First-principles data

Mn at the (11-21)[1-100] symmetric tilt grain boundary in hcp Ru, substituting for Ru, 4.77 solute atoms per nm² | DFT-PBEsol | magnetic moment of the Mn solute: 2.17 μB
Σ5 (310)[001] symmetric tilt GB in CsCl-type RuAl with Mn on Ru sites, segregant areal density 3.55 nm^-2 | DFT-PBEsol | magnetic moment of the Mn solute: 3.35 μB
Mn on the Al site at the Σ3 (111)[1-10] symmetric tilt grain boundary of CsCl-type NiAl, segregant areal density 1.76 nm^-2 | DFT-PBEsol | magnetic moment of the Mn solute: 3.48 μB
L12 Al3Sc Σ5 (310)[001] STGB containing Mn substituted for Sc, segregant areal density 1.89 nm^-2 | DFT (LDA) | magnetic moment of the Mn solute: 2.50 μB
fcc Ir Σ7(321)[-111] symmetric tilt GB with Mn solute, taking the place of iridium atoms, 1.21 solute atoms per square nanometre | DFT-PBEsol | magnetic moment of the Mn solute: 2.75 μB
symmetric [1-10] tilt grain boundary on the (112) plane of C11b MoSi2 containing Mn in place of Si, segregant areal density 1.22 nm^-2 | DFT (r2SCAN) (remark: the functionals differ on the solute's moment) | magnetic moment of the Mn solute: 3.49 μB
Mn at the symmetric Σ11 (113)[1-10] tilt GB in face-centered cubic Cu, taking the place of copper atoms, 4.72 solute atoms per square nanometre | DFT-PBEsol | magnetic moment of the Mn solute: 3.63 μB
Mn at the Σ3 symmetric tilt GB (coherent twin, plane (112), axis [1-10]) in bcc Mo, taking the place of molybdenum atoms, 8.22 solute atoms per square nanometre | DFT-PBEsol (remark: the solute changed the boundary's structure) | magnetic moment of the Mn solute: 2.31 μB
Mn replacing Ti at the (011) twin boundary of C54-type TiSi2, 0.88 solute atoms per nm², axes named a < b < c | DFT-PBEsol (remark: the solute's site lies off the boundary plane; the functionals differ on the solute's moment) | magnetic moment of the Mn solute: 0.00 μB
Mn substituting for Cu at the (112)[1-10] symmetric tilt grain boundary in θ-CuAl2, segregant areal density 1.21 nm^-2 | DFT-PBEsol (remark: may include another fault beside the boundary; a lower structure may exist; the functionals differ on the solute's moment) | magnetic moment of the Mn solute: 0.00 μB
Mn at the Σ11 (113)[1-10] symmetric tilt grain boundary in fcc Rh, substituting for Rh, 1.19 solute atoms per nm² | DFT (LDA) | magnetic moment of the Mn solute: 2.78 μB